Calculated properties

harmonic transition-state theory on rev-vdW-DF2 run on reaction of adsorbed N(CH3)2 with adsorbed HCOOH to form adsorbed HN(CH3)2 and HCOO on Mo(321) (remark: this method missed its lab check on barriers) finished: log10(k_f/s⁻¹) at 200 °C, per site at unit coverages = 2.9, log10(k_f/s⁻¹) at 300 °C, per site at unit coverages = 4.5, log10(k_f/s⁻¹) at 400 °C, per site at unit coverages = 5.6, log10 of the site-normalized backward rate constant in s⁻¹ at unit coverages, 300 °C = 2.6
harmonic transition-state theory on rev-vdW-DF2 run on surface reaction RuH(PF2)2(PF3)_ads → Ru(PF2)2(PF3)_ads + H_ads on single-crystal Ru(0001) (remark: this method missed its lab check on barriers) finished: base-10 logarithm of the forward reaction rate constant in s⁻¹ at 200 °C = 11.0, base-10 logarithm of the forward reaction rate constant in s⁻¹ at 300 °C = 11.4, base-10 logarithm of the forward reaction rate constant in s⁻¹ at 400 °C = 11.6
harmonic transition-state theory on rev-vdW-DF2 run on CH3C* → CH3* + C* on Ir(111) (remark: this method missed its lab check on barriers) finished: base-10 logarithm of the forward reaction rate constant in s⁻¹ at 200 °C = -5.2, base-10 logarithm of the forward reaction rate constant in s⁻¹ at 300 °C = -1.9, base-10 logarithm of the forward reaction rate constant in s⁻¹ at 400 °C = 0.4, log10 of the site-normalized backward rate constant in s⁻¹ at unit coverages, 300 °C = 5.4
harmonic transition-state theory on RPBE//rev-vdW-DF2 run on HCOO* → CO2* + H* on Rh(111) precovered with 11.9 F/nm², periodic surface cell of 1.01 square nanometres (remark: the barrier may be too high, as the path starts above the reactants' lowest state; the saddle is mainly another motion than the bond's breaking) finished: base-10 logarithm of the forward reaction rate constant in s⁻¹ at 200 °C = 5.8, base-10 logarithm of the forward reaction rate constant in s⁻¹ at 300 °C = 7.2, base-10 logarithm of the forward reaction rate constant in s⁻¹ at 400 °C = 8.1, log10 of the site-normalized backward rate constant in s⁻¹ at unit coverages, 300 °C = -3.1